Formula	Space group	Case	Theory	Remark	Result
O vacancy decorated with 2 H atoms in the interfacial region of Al2O3 on GaN(0001)	-	1.1 Å into the amorphous Al2O3 from interface 1, the Ga face, (0001), of GaN against Al2O3	TASK	one site in one model; the passivant doesn't stay bonded at the defect; includes a wider rearrangement of the stack; the same calculation in HSE06 missed its lab check	thermodynamic charge-state transition energy (+4/+2) from the valence band top of GaN 0.19 eV
2H-WS2 (P63/mmc) with Zr on 4.17% of the W sites (7.7×10²⁰ cm⁻³)	-	bulk layered crystal, periodic array of neutral dopants, at the undoped r2SCAN+rVV10 lattice, no spin-orbit coupling	r2SCAN on r2SCAN+rVV10 geometries	not checked against measurements; its carriers just fill a band of the ordered array, and might be free in a random alloy	ΔE on doping of the lowest split VBM level -0.748 eV; weight of the lowest split VBM level in the spectral function 9 %; energy of the second-lowest VBM-derived level in the doped crystal relative to the undoped VBM 0.134 eV; SW of the 2nd-lowest VBM sublevel 89 %
amorphous ternary oxide containing indium and zinc in a mole ratio of 5 to 1	-	Zn atom (bonded to 4 O at 1.91 to 2.15 Å), defect-free, quenched sample 6	DFT (r2SCAN)	such values missed their lab check; a learned potential made the glass	C_Q (e²qQ/h) of ⁶⁷Zn 21.3 MHz; quadrupole asymmetry parameter η 0.48
amorphous mixed oxide of indium, gallium and zinc in the atomic proportions 3:1:1	-	In atom (neighbours O at 2.10, 2.19, 2.21 and 2.24 Å; H at 1.74 Å; nearest metal In at 3.33 Å; 1.74 Å from the defect) at an O vacancy holding two H (charge 0; as two H on metals; the missing O was bonded to 1 In and 2 Ga; nearest metals Ga at 2.0 Å, Ga at 2.2 Å, In at 2.7 Å, In at 3.4 Å and In at 3.6 Å)	HSE06 ΔSCF on r2SCAN geometries	not checked against measurements; a learned potential made the glass	indium 3d core-level binding energy minus its mean value in the film without defects -0.54 eV
Ga3AlP4	P-43m	interstitial Cl, an ordered alloy, in the growth that favours it most, with chemical potentials relative to the elements of -1.88 eV for Cl	r2SCAN with HSE06 band edges	a lower state may be missing; not checked against measurements	defect formation energy of the +1 charge state for E_F at the valence band edge 3.26 eV; defect formation energy of the -1 charge state for E_F at the valence band edge 6.12 eV; energy of defect formation with the Fermi level at the gap centre 4.40 eV
amorphous ternary oxide containing gallium and zinc in a mole ratio of 2 to 1	-	O atom (bonded to 2 Ga and 1 Zn at 1.87 to 2.02 Å) (the lower in coupling of 2 such), defect-free, quenched sample 8	HSE06 on r2SCAN geometries	such values missed their lab check; a learned potential made the glass; the sign means little, as η is near 1	¹⁷O quadrupole coupling constant (C_Q) 3.37 MHz
H adatom on free-standing monolayer BiOCl	-	-	hybrid DFT (HSE06)	the defect holds the carrier little better than the perfect sheet does; the carrier is lower when delocalised; such values missed their lab check	transition level ε(-/2-) measured from the VBM 4.26 eV; transition level ε(-/2-) measured down from the CBM -0.49 eV; absolute (-1/-2) transition level (vacuum level = 0) -3.92 eV
diamond-cubic Ge	-	substitutional In atom paired with a monovacancy (In_Ge–Va_Ge), net spin 1 μB at charge -2 and 0 μB at charge -3	hybrid DFT (HSE06)	it has rearranged away from the named sites; depends on the cell's size	mass-weighted structural difference ΔQ = (Σ m_i ΔR_i²)^½ between charge states -2 and -3 0.79 amu^½ Å; largest shift in atomic position between the relaxed -2 and -3 charge states 0.03 Å
TiTaN2	I41/amd	O migration by the interstitial mechanism, on the way O takes a site of N and pushes that atom out, at the highest saddle for diffusion in three dimensions, O next to 2 Ti and 2 Ta and 2 N, host N displaced off the lattice sites	DFT (r2SCAN)	the real crystal is probably full of vacancies, unlike this ideal one	lowest of the three local vibrational mode energies of O (host atoms fixed) 51 meV; O vibrational energy ħω (middle of three modes, frozen host lattice) 78 meV; vibrational quantum hν of O in a rigid host (stiffest of three modes) 98 meV
bare WC(0001), ending in W	-	ordered monolayer of the carboxylic acid C19H38O2 (R-COOH → RCOO* + ½ H2, R = octadecyl), 5.47 molecules per nm², 2 per cell	rev-vdW-DF2	a carboxylate has bent over, and binds through its carbon too	number of gauche defects in the chains 0 per cell; average number of molecule–surface bonds 3.5 per molecule; average O(molecule)–W(surface) bond distance 2.07 Å; average C(molecule)–W(surface) bond distance 2.50 Å
gas-phase dissociative ionization e⁻ + MnEt(CO)5 → MnEt(CO)4 + CO⁺ + 2 e⁻	-	-	r2SCAN-D4//ωB97X-D3(BJ)	not checked against measurements	thermodynamic threshold (T = 0 K) 14.96 eV
Si–Si bond rupture in aqueous medium with F⁻ as the etching species (silicon represented by the cluster SiH2(SiH3)–SiH3)	-	6 further explicit waters, etchant at 1 mol/L, associative path	r2SCAN-D4/SMD//B3LYP-D4	this method missed its lab check	Gibbs free energy barrier at 25 °C (largest rise from the reactants or any preceding minimum) 110.8 kJ mol⁻¹; common logarithm of the transition-state theory (TST) rate per bond per second in 1 molar etchant at 25 °C -6.6
amorphous mixed oxide of indium, gallium and zinc in the atomic proportions 1:3:2	-	Zn atom (bonded to 4 O; 3.81 Å from the defect) (the higher in coupling of 2 such) at an O vacancy (charge 0; the missing O was bonded to 2 Ga and 1 Zn; nearest metals Ga at 1.5 Å, Ga at 1.6 Å, Zn at 1.9 Å, Ga at 3.5 Å and Zn at 3.5 Å)	HSE06 on r2SCAN geometries	such values missed their lab check; a learned potential made the glass	C_Q (e²qQ/h) of ⁶⁷Zn 22.6 MHz
the reaction Ni(tmeda)(C2H5)Cl* → Ni(tmeda)Cl* + C2H5* on Ni(111)	-	tmeda: tetramethylethylenediamine	optB88-vdW//rev-vdW-DF2	this method puts whole depositions too far uphill	reaction energy at infinite separation of the adsorbed species -0.69 eV
amorphous ternary oxide containing indium and gallium in a mole ratio of 1 to 5	-	O atom (bonded to 3 Ga; 2.94 Å from the defect) at interstitial H (charge -1; as H on metal; nearest metals Ga at 1.6 Å, In at 2.1 Å, Ga at 3.0 Å, Ga at 3.0 Å and Ga at 3.3 Å)	DFT (r2SCAN)	not checked against measurements; a learned potential made the glass; usually not the lowest form at this charge; without the cell's charged background, about 0.2 eV higher per unit of positive charge; with the core hole its sign may differ	initial-state ΔBE(O 1s) vs. the O mean in the defect-free film -0.29 eV; ΔE_B(O 1s, initial state) with respect to the same site in the defect-free cell -0.27 eV
F-43m BAs with [C_B] = 2.3×10²¹ cm⁻³ (6.25% of B sites)	-	periodic array of neutral dopants, at the undoped r2SCAN lattice, site symmetry -43m	DFT (r2SCAN)	not checked against measurements	⟨d_NN⟩ around C 2.071 Å; C off-center displacement 0.00 Å; average distance from the original host atom to its nearest neighbors before substitution 2.072 Å
Ta(CH3)3Cl2 + Si2H6 → Ta(SiH3)(CH3)2Cl2 + SiH3CH3 (silylation, gas phase)	-	-	r2SCAN-D4//ωB97X-D3(BJ)	not checked against measurements	molar reaction enthalpy Δ_rH at T = 298 K 0.1 kJ mol⁻¹
Ge2PtY	Immm, no. 71	r2SCAN structure, axes a < b < c	DFT (r2SCAN)	-	specific Sharvin conductance, (111) plane 0.328 ×10¹⁵ S/m²
2H-AlN	-	K-for-Al substitution (K_Al), net spin 0 μB at charge 0 and 1 μB at charge -1	HSE06 + one-dimensional multiphonon theory	the spin is unsure; may be a broken-symmetry spin state; the carrier changes its orbital on the way; from an extrapolated curve; other routes probably dominate; depends on where the coupling is taken; such values missed their lab check badly, and real capture can be far faster	hole-capture cross section of the -1 charge state at 300 K, direct multiphonon process 7.5e-16 cm²; hole-capture cross section of the -1 charge state at 150 K, direct multiphonon process 8.1e-16 cm²; hole-capture cross section of the -1 charge state at 450 K, direct multiphonon process 9.9e-16 cm²; direct multiphonon rate coefficient for hole capture at T = 300 K into the defect with initial charge q = -1 7e-09 cm³/s; thermal activation energy of σ_p near 300 K, hole capture by the defect in charge state -1 0.01 eV
bare α-Al2O3(0001)	-	C atom (in C6H16NSi; bonded to 3 H and C; one of 4 alike) of the adsorbed product of the step SiH3* → SiH2* + H* (earlier: SiH3(NiPr2) dissociates at its bond to NiPr2), coverage 0.73 per nm²	PBEsol ΔSCF on r2SCAN+rVV10 geometries	its lab check passed, but had no case like this; the product may have lower forms	C 1s binding energy (referenced to the vacuum level of the adsorbate-free surface, calibrated to one measured line) 289.14 eV
monoclinic O2Zr	-	Pd-for-Zr substitution (Pd_Zr), charge -3, spin 1/2, about C1 symmetry, nucleus: Zr with 7 O at 1.96 to 2.31 Å, 3.69 Å from the atom with the most spin	hybrid DFT (HSE06)	hardly checked against measurements for such a metal; the isotropic part lacks core polarization	axial hyperfine parameter b of ⁹¹Zr (defined by A∥ = a + 2b) 0.50 MHz
the aqueous cleavage of the Si-As bond of SiH2(OH)-AsH2 (a cluster model of arsenic-doped silicon) by HF with H3O⁺	-	3 further explicit waters, etchant at 1 mol/L, its parts already together, associative path	ωB97M-V/C-PCM//B3LYP-D4	this method missed its lab check	Gibbs free energy barrier at 25 °C (largest rise from the reactants or any preceding minimum) 60.1 kJ mol⁻¹; log₁₀(k_TST/s⁻¹) per bond (25 °C, [preassociated etchant] = 1 M) 2.3
reduction half-reaction [WOF3(H2O)2] + H⁺ + e⁻ ⇌ [WF3(OH)(H2O)2] in aqueous solution	-	-	ωB97M-V/SMD//B3LYP-D4 with no outer waters	this method missed its lab check; the method's mean absolute error on like measurements is 0.49 V	standard reduction potential vs. SHE -0.75 V
NiSi2	Fm-3m, no. 225	Al diffusion by exchange with a vacancy, on Si's site, paired with a vacancy of Si	DFT (r2SCAN)	not checked against measurements	impurity–vacancy binding energy (positive if attractive) -0.07 eV